First-principles data

At the rev-vdW-DF2 level, Mo(NH₂)I₂* rearrangement to Mo(HI)(NH)I* over Mo/N-terminated β-Mo₂N(001) (remark: this method puts whole depositions too far uphill; the program warned about an electronic state) shows a reaction energy (each species adsorbed separately) of 2.17 eV.
At the r²SCAN+rVV10 level, the reaction O-H* + Ru(EtCp)(dmpd) → O-Ru(EtCp)* + Hdmpd (first ligand exchange; dmpd = 2,4-dimethylpentadienyl) on hydroxylated monoclinic HfO2(-111), with 2.3 terminal OH and 2.3 bridging OH per nm² (1.31 nm² cell) shows a length of the new Ru-O bond in the product of 1.86 Å.
At the r²SCAN level, O trapped at a vacancy of Cu in CuAl2 [I4/mcm] (O next to 4 Al) (remark: not checked against measurements) shows a binding energy of interstitial O to the vacancy (positive if they attract, without zero-point energy) of 0.12 eV and a binding energy of interstitial O to the vacancy (positive if they attract, with zero-point energy) of 0.13 eV.
According to rev-vdW-DF2, the elementary step SiHOCH(CH₃)₂* → CH₃CH(CH₃)O* + SiH* over the Si termination of C49-TiSi₂(021) indexed with a < c < b (remark: not checked against measurements; the surface itself rearranges) has a reaction energy (each species adsorbed separately) of -0.85 eV.
At the optB88-vdW//rev-vdW-DF2 level, the reaction Ru(acac)* + O* → Ru* + CH3C(O)2CHC(CH3)O* on Ru(10-15) (acac: acetylacetonate) (remark: this method puts whole depositions too far uphill) shows a reaction energy (each species adsorbed separately) of 0.88 eV.
According to B3LYP-D4/C-PCM with 12 explicit outer waters, HNCS dissolved in water (singlet, protonated at N; ligand, in any protonation state: thiocyanate) (remark: a structure keeps a stray imaginary mode) has a mean number of hydrogen bonds donated to the outer waters of 1 and a mean number of hydrogen bonds accepted from the outer waters of 0.0.
At the r²SCAN-D4//ωB97X-D3(BJ) level, the gas-phase dissociative electron attachment e⁻ + C6H5Cl → C6H4Cl⁻ (SMILES Clc1[c]cccc1) + H (parent molecule: chlorobenzene) (remark: not checked against measurements) shows a thermochemical threshold energy at 0 K of 3.10 eV.
According to harmonic transition-state theory on optB88-vdW//rev-vdW-DF2, the surface dissociation step Al(C₂H₅)I₂* + * → Al(C₂H₅)I* + I* on Al/Sc-terminated Al₃Sc(111) (remark: the same calculation in rev-vdW-DF2 missed its lab check on barriers) has a log10 of the forward rate constant in s⁻¹ (200 °C) of 11.1, a log10 of the forward rate constant in s⁻¹ (300 °C) of 11.4, a log10 of the forward rate constant in s⁻¹ (400 °C) of 11.6, a log10 of the backward rate constant in s⁻¹ (300 °C, per site at unit coverages) of 10.7 and a log10 of the reaction probability per collision from the gas (300 °C) of 0.0.
According to r²SCAN, an O atom (of a hydroxyl; neighbours Ga at 1.86 Å (which has 4 O), Zn at 1.99 Å (4 O); H at 0.984 Å; 0.98 Å from the defect) at interstitial H (charge -1; as a hydroxyl; nearest metals Ga at 2.4 Å, Zn at 2.5 Å, Zn at 2.5 Å, Ga at 2.8 Å and In at 3.0 Å) in amorphous In-Ga-Zn oxide (In:Ga:Zn = 1:4:1) (remark: not checked against measurements; a learned potential made the glass; it may ionize in a larger cell; metals trap two of the electrons, and in HSE06 such forms are almost never as stable as charge +1; without the cell's charged background, about 0.2 eV higher per unit of positive charge; with the core hole its sign may differ) has an initial-state O 1s binding-energy shift (relative to its element's mean in the defect-free film) of 0.70 eV and an initial-state O 1s binding-energy shift (relative to the same atom without the defect) of 0.91 eV.
At the transition-state theory on r²SCAN on r²SCAN+rVV10 geometries level, one Ne atom in SiO₂ in the amorphous state (remark: not checked against measurements; a learned potential made the glass; uncertain by an order of magnitude or more) shows a log10 of the permeability in mol/(m s Pa) (dilute gas, 25 °C, median over 5 cells) of -20.2, a log10 of the permeability in mol/(m s Pa) (dilute gas, 200 °C, median over 5 cells) of -17.8, a log10 of the permeability in mol/(m s Pa) (dilute gas, 400 °C, median over 5 cells) of -16.6 and a log10 of the permeability in mol/(m s Pa) (dilute gas, 900 °C, median over 5 cells) of -15.3.
According to harmonic transition-state theory on r²SCAN+rVV10//rev-vdW-DF2, cyclo[CCHCHCHCH]* → cyclo[CCCHCHCH]* + H* on Al/Co-terminated CoAl(110) (remark: the same calculation in rev-vdW-DF2 missed its lab check on barriers; the slab's lower magnetic state isn't used) has a log10 of the forward rate constant in s⁻¹ (200 °C) of 11.5, a log10 of the forward rate constant in s⁻¹ (300 °C) of 11.8, a log10 of the forward rate constant in s⁻¹ (400 °C) of 12.0 and a log10 of the backward rate constant in s⁻¹ (300 °C, per site at unit coverages) of 4.6.
At the transition-state theory on HSE06-D3(BJ)//r²SCAN+rVV10 level, tricarbonyl(trimethylenemethane)ruthenium adsorbed on a full inhibitor layer of acetylacetone (enol) (bound by Hacac + OH* → C5H7O2* + H2O; 2.8 per nm²) on wurtzite CoO(0001) with 5.7 bridging OH per nm² (a model of cobalt's native oxide) (1.40 nm² cell, gas at 10 Pa) (remark: not checked against measurements; with estimated vibrations) shows a log10 of the equilibrium fractional coverage by the intact molecule, ignoring reactions (250 °C) of -9.4.
According to dielectric-dependent range-separated hybrid r²SCAN, substrate-free 1L-InSe with one adsorbed Sb atom (remark: the defect holds the carrier little better than the perfect sheet does; such values missed their lab check) has a transition level above valence band (+2/+1) of 0.16 eV, a transition level below conduction band (+2/+1) of 3.02 eV and a transition level relative to the vacuum level (+2/+1) of -6.79 eV.
According to HSE06-D3(BJ)//r²SCAN+rVV10, the reaction Ga* + 3 F* + 2 Sn(acac)2(g) → GaF(acac)2(g) + 2 SnF(acac)(g) at the added Ga atom (originally bonded to 6 F) on GaF3(01-12) with one added GaF3 unit (2.01 nm² cell) (remark: r2SCAN+rVV10 missed its lab check on which materials etch) has an overall reaction energy per atom removed of 0.97 eV.
According to r²SCAN+rVV10, a surface Co atom (bonded to 7 Si, and to Si of the adsorbate; 0.5 Å below the adsorbate-free surface's top heavy atom) beside reacted SiH2(NEt2)2 (split into C8H21N2Si (on Co and Si) and H (on Co)) on clean CoSi₂(111) with the surface stacking sequence Si/Co/Si (0.91 nm⁻² coverage) (remark: other products may be lower) has a shortest bond length Co-Si of 2.28 Å, a longest bond length Co-Si of 2.39 Å and a bond length Co-Si (to the adsorbate) of 2.17 Å.
At the TASK on r²SCAN geometries level, H-doped β-Ga₂O₃ (C2/m, 1.11% of O sites substituted, 6.3×10²⁰ cm⁻³) (periodic neutral impurity centers of C_s symmetry, first shell of 3 Ga with 1 in tetrahedral coordination, pristine r2SCAN lattice vectors, non-SOC calculation) (remark: the same calculation in HSE06 missed its lab check; another form is close in energy, and other methods may prefer it) shows a Fermi level above the valence band edge of 4.835 eV, a rise of the absorption edge of 0.783 eV, an optical effective mass of the electrons of 0.426 m_e and a unscreened plasma energy of 1.43 eV.